DFT results

KDyO2 (R-3m) | HSE06 hybrid DFT | average volume per atom: 16.1 Å3/atom